Simulation summary

DFT (PBEsol) run on orthorhombic dicalcium germanide, (010) slab, 4.8 Å thin film finished: workfunction = 2.16 eV
MACE-MPA-0 (machine-learned potential) run on α-bismuth(III) oxide finished: formation energy = -1.39 eV atom⁻¹; vs experiment: formation enthalpy = -573.9 kJ/mol
DFT (PBE) run on Cu4SbAs (space group P4mm), neutral V_Cu (next to 1 As, 4 Cu and 4 Sb), relative to the pure elements, supercell of 24 atoms finished: formation energy E_f = -0.04 eV
PBE+D3(BJ) run on Pt3Te5Se (space group R3) (remark: doubtful) finished: electronic DOS in a window of about ±0.4 eV centered on the Fermi energy = 0.366 states/eV per atom
PET-OMat-S (machine-learned potential) run on Cd2Hg5Te7 (space group R3m) finished: Voigt–Reuss–Hill shear modulus = 14.99 GPa, isotropic Young's modulus in the Voigt–Reuss–Hill (VRH) scheme = 39.20 GPa, C11 = 58.26 GPa, C12 = 23.76 GPa, C13 = 19.88 GPa, C33 = 62.04 GPa
r2SCAN meta-GGA run on Fe7Ru (space group P-6m2), neutral V_Fe (site 3 of 3), 24 atoms/cell (remark: doubtful) finished: average nearest-neighbor outward relaxation at the defect site = -0.068 Å, maximum host-atom displacement Δr_max = 0.209 Å
DFT (PBEsol) run on Te5Se (space group C2), (100) slab, 5.9 Å thin film finished: ionization energy = 5.32 eV
HSE06 hybrid DFT run on PbGePBr (space group Pmn21) finished: theoretical minimum direct band gap = 1.528 eV
DFT (PBE) run on hafnia, (001) thin film, thickness ≈ 10 Å finished: electron affinity = 3.66 eV
PBE+D3(BJ) run on NbWS2Se2 (space group P-6m2) finished: cell length a = 3.274 Å, c = 12.40 Å
PBE+D3 run on Ca4In2N (space group I41/amd), C substituting for N, 1 in 4 finished: electronic DOS in a window of about ±0.4 eV centered on the Fermi energy = 0.409 states/eV per atom
AM05 run on Nb5VSn2 (space group P-4m2) (remark: doubtful) finished: electronic DOS in a window of about ±0.4 eV centered on the Fermi energy = 1.103 states/eV per atom